DFT results

Q: What does RPBE on r2SCAN geometries give for molybdenum vacancy migration in Mo2C (space group Pbcn) (self-diffusion, axes a < c < b, rich limits set by the pure elements or spontaneous vacancies, ignoring other compounds) (remark: the same calculation in r2SCAN missed its lab check; diffusion in real samples may be far faster)?
A: The diffusion activation energy at the equilibrium vacancy concentration under Mo-rich conditions is 4.94 eV and the diffusion activation energy at the equilibrium vacancy concentration under C-rich conditions is 4.67 eV.

Q: What does rev-vdW-DF2 give for SiI2OH adsorbed on the Si-terminated Mo3Si(110) surface (remark: this method missed its lab check)?
A: The formation energy referenced to gas-phase H2O, SiH4, HI and H2 is -4.24 eV.

Task: estimate the HSE06 (partly with r2SCAN force constants) + T-matrix and Boltzmann transport result for F on C's site in C (space group Fd-3m) (charge +2, 1 unpaired electron, no free-carrier scattering, 1e20 defects/cm³) (remark: the same calculation in r2SCAN missed its lab check on dopants that give free carriers; leaves out scattering by the defect's spin or reorientation; from a small supercell, whose images affect the defect strongly).
Answer: mode-averaged phonon-defect scattering rate at 4 THz with only the interatomic force constants (IFCs) perturbed 0.78 ns⁻¹, mode-averaged phonon-defect scattering rate at 6 THz with only the interatomic force constants (IFCs) perturbed 5.0 ns⁻¹, mode-averaged phonon-defect scattering rate at 8 THz with only the interatomic force constants (IFCs) perturbed 29 ns⁻¹, mode-averaged phonon-defect scattering rate at 12 THz with only the interatomic force constants (IFCs) perturbed 160 ns⁻¹, mode-averaged phonon-defect scattering rate at 16 THz with only the interatomic force constants (IFCs) perturbed 150 ns⁻¹ and mode-averaged phonon-defect scattering rate at 24 THz with only the interatomic force constants (IFCs) perturbed 120 ns⁻¹

Task: estimate the rev-vdW-DF2 result for the HN(CH3)2/Mo(321) adsorption system (remark: this method missed its lab check on binding energies).
Answer: harmonic Gibbs free energy of adsorption at 10 Pa and 200 °C -0.18 eV, harmonic Gibbs free energy of adsorption at 10 Pa and 300 °C 0.07 eV and harmonic Gibbs free energy of adsorption at 10 Pa and 400 °C 0.31 eV

Q: What does HSE06-D3//r2SCAN+rVV10 give for H2O adsorbed on amorphous SiO2 with 4.1 F per nm² (coverage 0.69 per nm², intact) (remark: not checked against measurements; one small patch, and a learned potential made the glass; the surface is metastable, as it has a lower form)?
A: The Ead (negative values indicate attraction to the surface) is -0.33 eV.

Q: What does r2SCAN give for the carbon-carbon pair (C_i–C_Si) in Si (most stable geometry for each charge state) (remark: the spin is unsure; one charge would lose its carrier to a band)?
A: The (0/-) acceptor level above the valence band is 0.80 eV, the dε(0/-1)/dP, referenced to the VBM is -14 meV/GPa and the shift per unit pressure of the (0/-1) trap depth measured from the conduction band edge, EC − ET is -4 meV/GPa.

Q: What does ωB97M-V/SMD//B3LYP-D4 with 12 explicit outer waters and a learned potential's vibrations give for the aqueous conversion of [Sn(C3H4N2)(OH)(H2O)2]⁺ (seesaw, singlet, ligand bound by 1 ring N, protonated at ring N) to [Sn(C3H4N2)(OH)(H2O)]⁺ (trigonal pyramidal, singlet, ligand bound by 1 ring N, protonated at ring N) (balanced by liquid water; ligand, in any protonation state: pyrazole) (remark: not checked against measurements; unsure by about 10 kJ/mol)?
A: The standard Gibbs energy change (ΔG°, 25 °C) is 8.0 kJ mol⁻¹.

Q: What does r2SCAN+rVV10 give for one W atom adsorbed on 6% biaxially tensile-strained free-standing pristine graphene (TS for passing through the sheet) (remark: the spin state depends on the k-mesh)?
A: The m_Hirshfeld(W) is 1.17 μ_B and the net spin moment is 2 μ_B.

Task: estimate the HSE06 result for the ruthenium interstitial (Ru_i) in HfO2 (space group Pca21) (chemical potentials referenced to the elemental phases) (remark: a lower state may be missing; a hybrid suits this metal reservoir poorly; not checked against measurements).
Answer: defect formation energy E^f for a mid-gap Fermi level 4.64 eV, preferred defect charge q with the electron chemical potential at mid-gap 2 e, formation energy at the VBM for charge state +4 -3.98 eV, formation energy at the VBM for charge state +3 -3.18 eV, formation energy at the VBM for charge state +2 -1.43 eV and formation energy at the VBM for charge state +1 2.22 eV

Task: estimate the r2SCAN result for interstitial H in amorphous In-Ga-Zn oxide (In:Ga:Zn = 10:1:1) (mean over sites) (remark: a learned potential made the glass; not checked against measurements; the RPA puts such levels lower in energy; some of its traps are shallow in r2SCAN, and may ionise in a larger cell).
Answer: (+/-) transition level below the conduction band -1.25 eV and E_CBM − ε(+1/-1), with any energy-lowering hop made in each charge state -1.26 eV

Task: estimate the LDA result for TiO2 in the rutile structure with Be on 1 of the Ti sites and 1 O site left vacant in 8 formula units (lowest-energy arrangement identified, zero stress, space group P1, ideal rutile cell setting with a ≤ b) (remark: the same calculation in PBEsol on the r2SCAN+rVV10 structure missed its lab check).
Answer: clamped-ion permittivity ε∞,a 6.00, ion-clamped dielectric constant along b 5.99 and ε^∞_cc 6.81

Task: estimate the RPBE//r2SCAN+rVV10 result for the reaction GeH4(g) + Cl* → GeH3* + HCl(g) (exchange with a surface group; the two bonds swap partners) at a surface Ge atom on Cl-covered Ge(110) (slab model with a 1.36 nm² lateral cell) (remark: not checked against measurements; includes a rearrangement after desorption; includes the strain of a crowded layer).
Answer: overall activation energy, largest rise from any state to a later one, with desorption included 3.12 eV

Q: What does RPBE on rescaled r2SCAN geometries give for a free-standing 0.65 nm diameter [2-1-10] nanowire of VSi2 (space group P6222) (12 atoms per repeat, as V4Si8) (remark: partly reconstructed from the ideal cut; functionals differ widely on its moments)?
A: The density of states at the Fermi level is 0.667 states/(eV atom).

Task: estimate the ωB97X-D3(BJ) result for gaseous Se(NCO)2⁺ (doublet, cation of: bis(isocyanato)selenium).
Answer: E_ZPE 0.746 eV, smallest harmonic wavenumber 67 cm^-1 and harmonic wavenumber of the highest-frequency mode 2382 cm^-1

Task: estimate the rev-vdW-DF2 result for a single W_Al defect 5.4 Å beneath the Al-terminated Al3Ti(110) surface.
Answer: perpendicular height of tungsten measured from the outermost atoms of the clean surface -5.33 Å, off-centre displacement of the tungsten atom 0.03 Å, r(W–nearest Al) 2.72 Å, r(W–nearest Ti) 2.80 Å, AIM atomic charge q_W -2.20 e and maximum host-atom displacement 0.07 Å

Q: What does HSE06 give for wurtzite GaN doped with 50% Y on the cation sites (zero stress, one Ga24Y24N48 special quasirandom structure (SQS)) (remark: not checked against measurements)?
A: The stiffened longitudinal acoustic velocity along c is 6.14 km/s.

Q: What does LAK on r2SCAN geometries give for an O vacancy (charge +1; the missing O was bonded to 2 In and 2 Zn; nearest metals Zn at 2.0 Å, In at 2.1 Å, In at 2.3 Å, Zn at 2.5 Å and In at 3.2 Å) in amorphous In-Ga-Zn oxide (In:Ga:Zn = 1:1:2) (remark: not checked against measurements; a learned potential made the glass; this form is never the stable one in HSE06)?
A: The standard deviation of the full EPR spectrum due to In, Ga and H hyperfine splittings is 181.5 mT, the standard deviation σ of the entire In, Ga and H hyperfine pattern in ESR after removing the nucleus with the largest contribution is 66.2 mT and the spin participation number divided by the number of atoms in the cell (N ≈ 160) is 0.100.

Q: What does optB86b-vdW on r2SCAN geometries give for Mn dissolved in TaC (space group Fm-3m) (element-rich limits at μi = μi(pure element) or where a vacancy formation energy reaches zero, other compounds neglected) (remark: the same calculation in r2SCAN missed its lab check)?
A: The equilibrium activation energy for diffusion by the C vacancy mechanism, relative to its most stable site (Ta-rich limit) is 4.64 eV and the equilibrium Ea for C-vacancy-assisted diffusion from the ground-state site, C-rich is 6.43 eV.

Task: estimate the HSE06-D3//r2SCAN+rVV10 result for H2S adsorbed on the amorphous Al2O3 surface carrying 7.2 OH per square nanometre (undissociated, 0.90 molecules/nm²) (remark: not checked against measurements; one small patch, and a learned potential made the glass; the surface is metastable, as it has a lower form).
Answer: Ead (negative values indicate attraction to the surface) -0.65 eV

Task: estimate the LDA result for wurtzite AlN with Sr on 25% of the cation sites and Ti on 25% of the cation sites (stress-free, one quasi-random Al24Sr12Ti12N48 cell) (remark: the same calculation in r2SCAN+rVV10 missed its lab check).
Answer: kt^2 12.7 %

Q: What does r2SCAN give for Pt (space group Fm-3m) (tensile axis ∥ [110], all other σij = 0) (remark: not checked against measurements; a lower, probably false magnetic state was set aside; sensitive to the electronic smearing)?
A: The engineering tensile strain at peak stress is 3.0 %.

Q: What does transition-state theory on rev-vdW-DF2//r2SCAN+rVV10 give for the reaction N-H* + HfCl4 → N-HfCl3* + HCl (first ligand exchange) on β-Si3N4(10-10) surface with 4.5 NH2/nm² and 4.5 NH/nm² (slab model with a 1.32 nm² lateral cell) (remark: r2SCAN+rVV10 missed its lab check on barriers; the products lie above the transition state)?
A: The log10 of the rate constant in s⁻¹ from the adsorbed state at 100 °C is 6.7, the log10 of the rate constant in s⁻¹ from the adsorbed state at 200 °C is 7.9, the log10 of the rate constant in s⁻¹ from the adsorbed state at 300 °C is 8.7 and the log10 of the rate constant in s⁻¹ from the adsorbed state at 400 °C is 9.3.

Q: What does scalar-relativistic MP2 give for an isolated pair of neutral C and Sr atoms (lowest electronic state found, head-on collision, by centre-of-mass energy) (remark: not checked against measurements)?
A: The internuclear separation at closest approach for E = 1000 eV is 0.3931 Å and the internuclear separation at closest approach for E = 3000 eV is 0.2454 Å.

Task: estimate the r2SCAN+rVV10 result for atomic Cl adsorbed on a free monolayer of MoS2, with one top S in 16 missing (adsorbate surface density 0.72 × 10¹⁸ m⁻²).
Answer: net QTAIM charge of the adsorbate -0.54 e, vacuum level shift upon adsorption -0.05 eV and modulus of the adsorbate's Hirshfeld-projected spin magnetic moment 0.10 μ_B

Q: What does r2SCAN+rVV10 on rescaled PBEsol geometries give for the step along [1-10] on the (110) surface of W (space group Im-3m) (unreconstructed, one layer high, from the vicinal (9 9 -2) surface with terraces 14.2 Å wide) (remark: this method missed its lab check)?
A: The formation energy per step-edge period is 1123 meV and the E_step per unit length is 250.5 meV/Å.

Q: What does scalar-relativistic MP2 give for a pair of neutral Mg and Rh atoms in vacuum (ΔE = E_pair − ΣE_atom, lowest electronic state identified) (remark: not checked against measurements)?
A: The V(r = 0.2 Å) is 9905.3 eV, the V(r = 0.25 Å) is 6075.4 eV, the V(r = 0.3 Å) is 3971.7 eV, the V(r = 0.35 Å) is 2748.6 eV, the V(r = 0.4 Å) is 1978.3 eV and the V(r = 0.45 Å) is 1431.0 eV.

Q: What does r2SCAN+rVV10 + harmonic transition-state theory on rescaled r2SCAN geometries and vibrations give for H migration by the interstitial mechanism in Ta2AlC (space group P63/mmc) (no tunneling, in the fastest direction, within the (001) plane) (remark: not checked against measurements)?
A: The log₁₀[D(100 °C)/(m² s⁻¹)] is -13.4, the log₁₀[D(400 °C)/(m² s⁻¹)] is -10.3, the log₁₀[D(800 °C)/(m² s⁻¹)] is -8.8, the diffusion Ea (local Arrhenius slope, 400 °C) is 0.52 eV and the common logarithm of the diffusion frequency factor D₀ in m²/s at 400 °C is -6.3.

Task: estimate the r2SCAN result for the oxygen-phosphorus pair (O_i–P_Si) in 4H-SiC (space group P63mc) (4H polytype, charge +1, C1 symmetry, local vibrational mode: the 3rd highest of 3 found about its light atoms, mostly of atoms other than the defect's O and P, in a phonon gap) (remark: its lab check passed, but had no case like this; the defect has a further local mode, which wasn't calculated).
Answer: wave number within the harmonic approximation 702 cm^-1

Q: What does ωB97M-V/C-PCM//B3LYP-D4 give for Si-N hydrolysis in Si(OSiH3)2(NH2)-NHSiH3 (SiON cluster model, aqueous, H3PO4-assisted) (3 added explicit waters, c(etchant) = 1 mol/L, along the associative path) (remark: this method missed its lab check)?
A: The ΔG(INT3, adduct) vs. separated reactants at 25 °C is -6.2 kJ mol⁻¹, the Gibbs energy ΔG of the 2-fold H-transfer transition state TS4 referenced to the separate reactants at 25 °C is -0.3 kJ mol⁻¹, the free energy of the adduct INT4 relative to the isolated reactants at 25 °C is -17.0 kJ mol⁻¹, the Gibbs energy at 25 °C of the fifth transition state, in which the silicon–oxygen bond breaks, measured from the separate reactants is 9.7 kJ mol⁻¹, the relative free energy ΔG of the adduct IM5 at 25 °C (separated reactants taken as zero) is -12.2 kJ mol⁻¹ and the G(TS6, Si-N breaking) − G(separated reactants) at 25 °C is 12.2 kJ mol⁻¹.

Q: What does r2SCAN give for a ruthenium dopant on a silicon site (RuSi) in CoSi (space group P213) (remark: it's magnetic in only some functionals)?
A: The defect relaxation volume (216-site supercell) is 6.8 Å3, the shortest defect–Co distance is 2.45 Å, the Ru defect-atom offset from the site center, Δr is 0.06 Å, the Bader net charge of the ruthenium atom forming the defect is -0.22 e and the on-site magnetic moment of the Ru point defect, component along the net moment of the supercell is 1.03 μ_B.

Task: estimate the transition-state theory on rev-vdW-DF2//r2SCAN+rVV10 result for the reaction SiMe3(NMe2) → SiMe3* + NMe2* (with further changes of bonds; SiMe3(NMe2) = (dimethylamino)trimethylsilane) on bare TiSi2 (C54) (001) (A = 1.57 nm², P = 10 Pa) (remark: this method missed its lab check on sticking probabilities; includes a rearrangement of the surface; other bonds change too; the product can fall back, so it assumes a further step that takes 1 s; the slab has a lower form).
Answer: log10 of the net turnover frequency in s⁻¹ at 150 °C, neglecting competing reactions -1.7, log10 of the net turnover frequency in s⁻¹ at 250 °C, neglecting competing reactions -2.5, log10 of the net turnover frequency in s⁻¹ at 350 °C, neglecting competing reactions -4.3 and log10 of the net turnover frequency in s⁻¹ at 450 °C, neglecting competing reactions -5.7

Task: estimate the rev-vdW-DF2 result for the loss of one H atom from adsorbed NH3 to the Rh(111) surface, leaving NH2* and H*, at a chlorine precoverage of 4.0 atoms per nm² (slab area 1.01 × 10⁻¹⁴ cm² per cell) (remark: this method missed its lab check on clean surfaces' barriers).
Answer: energy barrier for the surface reaction from the adsorbed initial state 1.48 eV, reverse reaction barrier with respect to separately adsorbed products 1.03 eV, transition-state energy relative to the gas-phase reactant 0.32 eV and ETS(covered) − ETS(clean), both relative to the gas phase 0.09 eV